DFT results

Crystal, Case, Method, Remark, Increase in s-electron count within the atomic sphere relative to the same atom without the defect
reduced-density amorphous InGaZnO4 (ρ = 5.53 g cm⁻³), "In atom (with a share of the trapped electrons; neighbours O at 2.06, 2.13, 2.29 and 2.40 Å; nearest metal In at 2.76 Å; 2.03 Å from the defect) at an O vacancy (charge 0; the missing O was bonded to 4 In; nearest metals In at 2.0 Å, In at 2.1 Å, In at 2.5 Å, In at 2.5 Å and Ga at 3.5 Å)", DFT-r2SCAN, a learned potential made the glass, 0.11
amorphous InGaZnO_x (In/Ga/Zn molar ratio 1/1/2), "In atom (with a share of the trapped electrons; neighbours O at 2.19, 2.19, 2.19 and 2.37 Å; nearest metal In at 2.86 Å; 2.92 Å from the defect) at an O vacancy holding one H (charge -1; as H on metal; the missing O was bonded to 1 In and 2 Zn; nearest metals Zn at 1.9 Å, Zn at 2.3 Å, Zn at 2.9 Å, In at 2.9 Å and Zn at 3.3 Å)", DFT-r2SCAN, "a learned potential made the glass; it may ionize in a larger cell; metals trap two of the electrons, and in HSE06 such forms are almost never as stable as charge +1; includes a lasting rearrangement of the glass", 0.17
a-GaZnO (Ga:Zn = 1:1), "Zn atom (with a share of the trapped electrons; neighbours O at 1.98, 1.98 and 2.29 Å; nearest metal Zn at 2.51 Å; 2.93 Å from the defect) at interstitial H (charge -1; as a hydroxyl; nearest metals Ga at 2.3 Å, Zn at 2.5 Å, Zn at 2.8 Å, Zn at 2.9 Å and Zn at 3.0 Å)", DFT-r2SCAN, "a learned potential made the glass; metals trap two of the electrons, and in HSE06 such forms are almost never as stable as charge +1; includes a lasting rearrangement of the glass", 0.10
amorphous In-Ga-Zn oxide (In:Ga:Zn = 1:1:4), "In atom (with a share of the trapped electrons; neighbours O at 2.08, 2.13 and 2.14 Å; nearest metal In at 2.66 Å; 4.4 Å from the defect) at interstitial H (charge -1; as a hydroxyl; nearest metals Zn at 2.2 Å, Zn at 2.3 Å, In at 2.5 Å, Zn at 2.7 Å and Zn at 2.9 Å)", DFT-r2SCAN, "a learned potential made the glass; metals trap two of the electrons, and in HSE06 such forms are almost never as stable as charge +1; includes a lasting rearrangement of the glass", 0.16
amorphous In-Ga-Zn oxide (In:Ga:Zn = 3:1:2), "In atom (with a share of the trapped electrons; neighbours O at 2.10, 2.24 and 2.34 Å; nearest metal Zn at 2.96 Å; 3.68 Å from the defect) at interstitial H (charge -1; as a hydroxyl; nearest metals Zn at 2.4 Å, Zn at 2.4 Å, In at 2.6 Å, In at 2.7 Å and In at 2.9 Å)", DFT-r2SCAN, "a learned potential made the glass; the structure isn't a minimum in HSE06; it may ionize in a larger cell; metals trap two of the electrons, and in HSE06 such forms are almost never as stable as charge +1; includes a lasting rearrangement of the glass", 0.19
amorphous InGaZnO_x (In/Ga/Zn molar ratio 4/2/3), "In atom (with a share of the trapped electrons; neighbours O at 2.12, 2.13, 2.13 and 2.14 Å; nearest metal In at 2.89 Å; 2.88 Å from the defect) at interstitial H (charge -1; as a hydroxyl; nearest metals Zn at 2.4 Å, Zn at 2.4 Å, Ga at 2.5 Å, Zn at 2.6 Å and Ga at 2.8 Å)", DFT-r2SCAN, "a learned potential made the glass; it may ionize in a larger cell; metals trap two of the electrons, and in HSE06 such forms are almost never as stable as charge +1", 0.06
a-InGaO (In:Ga = 1:5), "In atom (with a share of the trapped electrons; neighbours O at 2.13, 2.14, 2.15, 2.24 and 2.49 Å; nearest metal Ga at 2.92 Å; 2.0 Å from the defect) at an O vacancy (charge 0; the missing O was bonded to 2 In and 2 Ga; nearest metals In at 2.0 Å, In at 2.0 Å, Ga at 2.1 Å, Ga at 2.5 Å and Ga at 3.1 Å)", DFT-r2SCAN, a learned potential made the glass, 0.08
amorphous InGaZnO_x (In/Ga/Zn molar ratio 5/1/3), "In atom (with a share of the trapped electrons; neighbours O at 2.15, 2.19, 2.23 and 2.34 Å; nearest metal Zn at 2.61 Å; 3.88 Å from the defect) at interstitial H (charge -1; as a hydroxyl; nearest metals Zn at 2.3 Å, Zn at 2.6 Å, Zn at 2.6 Å, In at 2.7 Å and Ga at 3.0 Å)", DFT-r2SCAN, "a learned potential made the glass; it may ionize in a larger cell; metals trap two of the electrons, and in HSE06 such forms are almost never as stable as charge +1", 0.15
amorphous InGaZnO_x (In/Ga/Zn molar ratio 1/2/1), "In atom (with a share of the trapped electrons; neighbours O at 2.10, 2.17, 2.38 and 2.42 Å; nearest metal In at 2.81 Å; 3.99 Å from the defect) at interstitial H (charge -1; as a hydroxyl; nearest metals Zn at 2.3 Å, Zn at 2.4 Å, Ga at 2.5 Å, In at 2.7 Å and In at 3.0 Å)", DFT-r2SCAN, "a learned potential made the glass; metals trap two of the electrons, and in HSE06 such forms are almost never as stable as charge +1", 0.16
amorphous InGaZnO_x (In/Ga/Zn molar ratio 2/1/1), "In atom (with a share of the trapped electrons; neighbours O at 2.09, 2.17, 2.18, 2.21 and 2.42 Å; nearest metal Ga at 2.80 Å; 2.01 Å from the defect) at an O vacancy (charge 0; the missing O was bonded to 2 In, 1 Ga and 1 Zn; nearest metals Ga at 1.7 Å, In at 2.0 Å, In at 2.2 Å, Zn at 2.2 Å and Zn at 3.1 Å)", DFT-r2SCAN, a learned potential made the glass; it may ionize in a larger cell, 0.06
amorphous InGaZnO_x (In/Ga/Zn molar ratio 1/3/6), "In atom (with a share of the trapped electrons; neighbours O at 2.06, 2.11 and 2.41 Å; nearest metal Zn at 2.57 Å; 2.63 Å from the defect) at interstitial H (charge -1; as a hydroxyl; nearest metals Zn at 2.4 Å, Zn at 2.4 Å, In at 2.6 Å, Zn at 2.7 Å and Zn at 2.7 Å)", DFT-r2SCAN, "a learned potential made the glass; metals trap two of the electrons, and in HSE06 such forms are almost never as stable as charge +1", 0.17
a-InZnO (In:Zn = 1:1), "In atom (with a share of the trapped electrons; neighbours O at 2.10, 2.27 and 2.35 Å; H at 2.28 Å; nearest metal In at 2.92 Å; 1.86 Å from the defect) at an O vacancy holding one H (charge -1; as H on metal; the missing O was bonded to 4 In; nearest metals In at 1.9 Å, In at 2.1 Å, In at 2.3 Å, In at 2.6 Å and Zn at 3.1 Å)", DFT-r2SCAN, "a learned potential made the glass; it may ionize in a larger cell; metals trap two of the electrons, and in HSE06 such forms are almost never as stable as charge +1", 0.24
amorphous In-Ga-Zn oxide (In:Ga:Zn = 1:4:1), "In atom (with a share of the trapped electrons; neighbours O at 2.13, 2.17, 2.20 and 2.63 Å; nearest metal In at 2.92 Å; 4.36 Å from the defect) at interstitial H (charge -1; as a hydroxyl; nearest metals Ga at 2.4 Å, Zn at 2.6 Å, In at 2.8 Å, In at 2.9 Å and Ga at 3.2 Å)", DFT-r2SCAN, "a learned potential made the glass; metals trap two of the electrons, and in HSE06 such forms are almost never as stable as charge +1", 0.18
amorphous InGaZnO_x (In/Ga/Zn molar ratio 4/1/1), "In atom (with a share of the trapped electrons; neighbours O at 2.16, 2.23, 2.37 and 2.38 Å; nearest metal In at 2.97 Å; 3.39 Å from the defect) at interstitial H (charge -1; as a hydroxyl; nearest metals In at 2.4 Å, Zn at 2.6 Å, In at 2.8 Å, In at 2.8 Å and In at 3.1 Å)", DFT-r2SCAN, "a learned potential made the glass; metals trap two of the electrons, and in HSE06 such forms are almost never as stable as charge +1; includes a lasting rearrangement of the glass", 0.17
amorphous In2O3, "In atom (with a share of the trapped electrons; neighbours O at 2.18, 2.22, 2.24, 2.32 and 2.36 Å; nearest metal In at 2.90 Å; 6.36 Å from the defect) at interstitial H (charge -1; as a hydroxyl; nearest metals In at 2.7 Å, In at 2.9 Å, In at 2.9 Å, In at 3.0 Å and In at 3.2 Å)", DFT-r2SCAN, "a learned potential made the glass; the structure isn't a minimum in HSE06; it may ionize in a larger cell; metals trap two of the electrons, and in HSE06 such forms are almost never as stable as charge +1; includes a lasting rearrangement of the glass", 0.08
amorphous In-Ga oxide (In:Ga = 1:1), "In atom (with a share of the trapped electrons; neighbours O at 2.06, 2.11 and 2.17 Å; nearest metal In at 2.70 Å; 5.11 Å from the defect) at interstitial H (charge -1; as a hydroxyl; nearest metals In at 2.6 Å, In at 2.7 Å, Ga at 2.8 Å, In at 2.8 Å and In at 3.0 Å)", DFT-r2SCAN, "a learned potential made the glass; the structure isn't a minimum in HSE06; metals trap two of the electrons, and in HSE06 such forms are almost never as stable as charge +1; includes a lasting rearrangement of the glass", 0.14
a-InGaO (In:Ga = 3:1), "In atom (with a share of the trapped electrons; neighbours O at 2.10, 2.17, 2.20 and 2.47 Å; nearest metal In at 2.86 Å; 2.66 Å from the defect) at interstitial H (charge -1; as a hydroxyl; nearest metals Ga at 2.4 Å, Ga at 2.5 Å, In at 2.7 Å, Ga at 2.8 Å and In at 3.0 Å)", DFT-r2SCAN, "a learned potential made the glass; it may ionize in a larger cell; metals trap two of the electrons, and in HSE06 such forms are almost never as stable as charge +1; includes a lasting rearrangement of the glass", 0.16
amorphous InGaZnO_x (In/Ga/Zn molar ratio 2/1/2), "Ga atom (with a share of the trapped electrons; neighbours O at 1.87, 1.87 and 1.97 Å; nearest metal Zn at 2.55 Å; 1.53 Å from the defect) at an O vacancy (charge 0; the missing O was bonded to 1 In, 1 Ga and 1 Zn; nearest metals Ga at 1.5 Å, Zn at 1.6 Å, In at 2.2 Å, Zn at 3.3 Å and Zn at 3.4 Å)", DFT-r2SCAN, a learned potential made the glass, 0.08
amorphous InGaZnO_x (In/Ga/Zn molar ratio 5/1/6), "In atom (with a share of the trapped electrons; neighbours O at 2.10, 2.29 and 2.31 Å; nearest metal In at 3.26 Å; 1.68 Å from the defect) at an O vacancy holding one H (charge -1; as H on metal; the missing O was bonded to 1 In, 1 Ga and 1 Zn; nearest metals In at 1.7 Å, In at 2.0 Å, In at 2.3 Å, Zn at 2.3 Å and Zn at 3.7 Å)", DFT-r2SCAN, "a learned potential made the glass; the structure isn't a minimum in HSE06; metals trap two of the electrons, and in HSE06 such forms are almost never as stable as charge +1", 0.14
a-InZnO (In:Zn = 1:3), "Zn atom (with a share of the trapped electrons; neighbours O at 1.98, 2.04 and 2.07 Å; nearest metal Zn at 2.60 Å; 1.79 Å from the defect) at an O vacancy (charge 0; the missing O was bonded to 1 In and 3 Zn; nearest metals Zn at 1.8 Å, Zn at 1.8 Å, Zn at 1.8 Å, In at 2.2 Å and Zn at 3.1 Å)", DFT-r2SCAN, a learned potential made the glass; includes a lasting rearrangement of the glass, 0.05
a-GaZnO (Ga:Zn = 1:5), "Zn atom (with a share of the trapped electrons; neighbours O at 1.94 and 2.00 Å; nearest metal Zn at 2.43 Å; 2.22 Å from the defect) at an O vacancy holding one H (charge -1; as H on metal; the missing O was bonded to 4 Zn; nearest metals Zn at 1.7 Å, Zn at 2.1 Å, Zn at 2.2 Å, Zn at 2.7 Å and Ga at 3.1 Å)", DFT-r2SCAN, "a learned potential made the glass; it may ionize in a larger cell; metals trap two of the electrons, and in HSE06 such forms are almost never as stable as charge +1", 0.07
a-Ga2O3, "Ga atom (with a share of the trapped electrons; neighbours O at 1.91, 2.03, 2.05 and 2.11 Å; nearest metal Ga at 2.41 Å; 4.09 Å from the defect) at interstitial H (charge -1; as a hydroxyl; nearest metals Ga at 2.5 Å, Ga at 2.6 Å, Ga at 2.6 Å, Ga at 2.7 Å and Ga at 3.0 Å)", DFT-r2SCAN, "a learned potential made the glass; metals trap two of the electrons, and in HSE06 such forms are almost never as stable as charge +1", 0.12
a-GaZnO (Ga:Zn = 1:2), "Ga atom (with a share of the trapped electrons; neighbours O at 1.90, 1.92 and 1.94 Å; nearest metal Ga at 2.55 Å; 2.93 Å from the defect) at interstitial H (charge -1; as a hydroxyl; nearest metals Zn at 2.5 Å, Zn at 2.7 Å, Zn at 2.8 Å, Ga at 2.9 Å and Ga at 3.0 Å)", DFT-r2SCAN, "a learned potential made the glass; it may ionize in a larger cell; metals trap two of the electrons, and in HSE06 such forms are almost never as stable as charge +1", 0.14